First-principles data

RhCo4 (space group #87), (110) slab, 4.0 Å thick; PBEsol; nearest-neighbor distance averaged over all atoms: 2.354 Å; extent of the slab's atomic coordinates along the surface normal: 2.906 Å; minimum nearest-neighbour distance: 2.328 Å
C15 TaCo2, Zn at the Co position, site fraction 1/16; SCAN; average DOS within approximately ±0.4 eV of the Fermi level: 0.968 states/eV per atom; spin polarization near the Fermi level: 12.76 %; max. atomic spin moment ms: 1.357 μB
ScTi3N4 (space group Pm-3m); PBE; maximum phonon frequency at Γ (simulation cell): 617.1 cm⁻¹; ΔH_mix relative to ScN (Fm-3m) and TiN (Fm-3m): 30.87 meV atom⁻¹
Nb2P2SeS (space group #5); PBEsol; ΔH_mix relative to NbPSe (Immm) and NbPS (Immm): 15.68 meV atom⁻¹
ordered Mo0.25W0.75S2, sheet; LDA; valence band maximum below the vacuum level: 5.99 eV
ordered GaP0.6As0.4 (space group #160); r2SCAN; E_form: -0.49 eV/atom
TiMoS4 (space group #187), As at the S position (next to 3 Ti), site fraction 1/16; GFN1-xTB (tight binding) (remark: doubtful: it relaxed to a cell whose proportions differ from the given one's by over 8%); average DOS within approximately ±0.4 eV of the Fermi level: 0.338 states/eV per atom
MgHgZnS3 (space group #156), (11-20) slab, 7.9 Å thick; PBE; valence band maximum below the vacuum level: 5.95 eV
D022 vanadium trialuminide (space group #139), (100) slab, 5.7 Å thick; PBE; surface formation energy: 1.89 J/m^2
MgZnCd2O4 (space group #38); MACE-MPA-0 (machine-learned potential); E_form: -1.62 eV/atom
CaPd5 (space group #191), Sr at the Ca position, 1-in-6 doping, with +1.6% equibiaxial strain parallel to (0001); MACE-MPA-0 (machine-learned potential); ΔE_sub: -0.03 eV
Na2O (sodium monoxide) (space group #225), (111) slab, 12.8 Å thick; LDA; calculated minimum direct band gap: 1.683 eV
C15 ZrZn2 (space group Fd-3m), Nb substituting for Zr, 1 in 8; LDA; average DOS within approximately ±0.4 eV of the Fermi level: 0.947 states/eV per atom
HfSnS4 (space group #164), neutral Hf monovacancy, relative to the pure elements, supercell of 24 atoms; rev-vdW-DF2; formation energy E_f: 9.07 eV
AuInSn (space group R-3m), (11-20) surface, 9.3 Å film; PBEsol; workfunction: 4.25 eV
HfZrO4 (space group I41/a), (110) surface, 7.1 Å film; PBEsol; calculated Eg: 3.52 eV
Ti4Nb3Al9 (space group #123), neutral Nb monovacancy (site 1 of 2), relative to the pure elements, supercell of 32 atoms; SevenNet-0 (machine-learned potential); formation energy E_f: 1.40 eV
Hf2Sn2S3Te5 (space group #6); revPBE (remark: doubtful: it includes the strain energy of another functional's geometry); E_form: -0.60 eV/atom
GaAlN2 (space group P3m1), (11-20) surface, 7.9 Å film; HSE06@PBE; calculated Eg: 3.27 eV
PtHg2 (space group P4/mmm), Ag substituting for Pt, 1 in 8; PBEsol; ΔE_sub: 0.54 eV
corundum (aluminum(III) oxide), (0001) slab, 4.4 Å thick; PBE; CBM depth below vacuum: 2.22 eV [measured: Al2O3 (amorphous): electron affinity 3 eV]
AuGaO3 (space group #9); PBEsol; me*: 1.66 mₑ
ordered Ge0.5Si0.5O2 (space group #14), neutral O monovacancy (next to 1 Ge and 2 Si), 36-atom supercell; PBE; avg. 1NN radial relaxation around the defect (+ outward, − inward): -0.022 Å; max. displacement of host atoms: 0.313 Å
ordered Ba0.5Sr0.5Sb3 (space group #123); LDA (VWN) (remark: doubtful); average DOS within approximately ±0.4 eV of the Fermi level: 0.598 states/eV per atom